Computed values

copper indium telluride (Pmn2₁, No. 31), (100)-oriented surface, film 8.8 angstroms in thickness by HSE06 -> ionization energy 5.18 eV
ordered GaAs₀.₆Sb₀.₄ (Cm, No. 8), neutral Sb vacancy (VSb), 30-atom supercell by PBEsol (remark: doubtful) -> net μ_spin per cell 0.191 μB, largest atomic spin magnetic moment 0.032 μB
UNi₃Pt₂ (Imm2, No. 44) by r2SCAN-L (remark: doubtful: it includes the strain energy of another functional's geometry) -> mixing enthalpy with respect to F4̄3m UPt₅ and F4̄3m UNi₅ 6.756 meV atom⁻¹
Y₄GaTeSe₂ (P2/m, No. 10), neutral Se vacancy (VSe) (site 2 of 2), 32-atom supercell by r²SCAN -> mean outward relaxation of the nearest neighbours around the defect 0.030 angstrom, maximum atomic displacement in the host lattice 0.045 angstrom
chalcopyrite-type silver iron sulfide, Ag-site Cu (CuAg), 1 out of 16 by vdW-DF-cx (remark: doubtful: it includes the strain energy of another functional's geometry) -> substitution energy E_sub -0.34 eV
D022 NbAl3 (I4/mmm), Pd substituting for Al (site 1 of 2), 1 in 27 by r²SCAN -> electronic DOS in a window of about ±0.4 eV centered on the Fermi energy 0.316 states/eV per atom
Pb8S4SeTe3 (P-1) by r²SCAN -> cell length a 4.391 angstrom, b-axis lattice constant 7.591 angstrom, cell parameter along the c axis 15.22 angstrom
PtNi₆Ge (P6̄m2, No. 187), neutral H interstitial (Hᵢ), 24-atom supercell by PBEsol+DMFT -> largest long-lived d-shell local moment in the paramagnetic state 0.214 μB, largest instantaneous d-shell magnetic moment 1.028 μB
TiCoPtAl (R3m, No. 160), Ti-site Sc (ScTi), 1 out of 8 by SOGGA11 -> substitution energy E_sub -0.01 eV
Fe₂Co₃Ni₂ (C2/m, No. 12), (100)-oriented surface, film 7.7 angstroms in thickness by r²SCAN -> E_vac − EF 4.12 eV
V₇Rh (Im3̄m, No. 229), Rh-site Au (Au(Rh)), 1 out of 4 by r²SCAN -> electronic DOS in a window of about ±0.4 eV centered on the Fermi energy 1.166 states/eV per atom
V₅Mo₄ (I4/mmm, No. 139), (110)-oriented surface, film 19.3 angstroms in thickness by HSE06 -> E_vac − EF 4.81 eV